First-principles data

Crystal; Space group; Case; lab value; Functional; Remark; Result
Al2TaNbO8; Immm; -; -; DFT-r2SCAN; -; cell volume per atom 10 Å3/atom
YInN₂; No. 123; -; -; DFT-PBEsol; -; cell volume per atom 14 Å3/atom
HfTiO₄; No. 13; [001] axis strained uniaxially by -1%; -; MACE-MPA-0 (machine-learned potential); -; "strain energy Es 0.831 meV atom⁻¹; uniaxial normal stress (compression negative) -2.371 GPa"
MnFeCo₃Ni₃; No. 99; -; -; MEAM (force field); -; "C44 93.01 GPa; Voigt-Reuss-Hill Poisson ratio ν_VRH 0.317; polycrystalline longitudinal sound velocity 5.871 km/s; transverse sound velocity vt of the polycrystalline aggregate 3.039 km/s; θD from elastic constants 452.4 K"
Rb₃CrO₃; No. 198; -; -; PBE+U; -; highest spin moment of any atom 2.840 μB
anatase TiO₂; -; -1.6% (100) biaxial strain; unstrained TiO2 (anatase, I41/amd): electron mass 1 m_e (single crystal); LDA+U; -; conduction-band effective mass 0.60 m_e
NaBaZrBiO₆; No. 216; +1% equibiaxial strain in (001), other strain components zero; -; HSE06@PBE; -; computed band-gap energy 2.9 eV
ZrRuN₂; No. 166; [112̄0] axis strained uniaxially by +3%; -; SevenNet-0+D3(BJ) (machine-learned potential); without LO-TO splitting; ω_max(Γ) 389 cm^-1
Zr₄FeP; No. 124; -; -; DFT-PBE; -; "a-axis length 6.371 Å; unit cell dimension c 5.539 Å"
InGa₅P₃As₃; No. 156; under an applied pressure of 1.5 GPa; -; HSE06@PBE; -; computed band-gap energy 1.4 eV
InAlN2; P3m1; at 4.5 GPa; -; DFT-PBEsol; without LO-TO splitting; ω_max(Γ) 734 cm^-1
Rb₂ZnCuCl₆; No. 164; -; -; DFT-PBEsol; -; "density of states within about 0.2 eV of the Fermi energy 0.408 states/eV per atom; spin polarization near the Fermi level -97.43 %; highest spin moment of any atom 0.504 μB"
Hg3SnS2Te2; P4/mmm; -; -; PET-OMat-S (machine-learned potential); -; "Hill-averaged shear modulus GH 15.42 GPa; isotropic Young's modulus in the Voigt–Reuss–Hill (VRH) scheme 41.77 GPa; C11 80.43 GPa; C12 38.13 GPa; C13 40.74 GPa; C33 47.47 GPa"
vacancy-ordered double perovskite Cs₂SnCl₆; No. 225; +1.5% equibiaxial strain in (001), other strain components zero; -; DFT-r2SCAN; -; "average nearest-neighbour interatomic distance 2.739 Å; smallest first-neighbour distance of chlorine 2.453 Å; longest Cl–X distance (X = first-shell neighbor) 2.458 Å"
AuAlAsI; No. 160; -; -; HSE06@PBE; -; computed band-gap energy 1.7 eV
GeSb₂Se₂Te₂; No. 44; -; -; DFT-PBEsol; -; "a-axis length 5.813 Å; lattice parameter b 5.884 Å; unit cell dimension c 11.68 Å; calculated density 6.062 g/cm3; average nearest-neighbour interatomic distance 2.720 Å"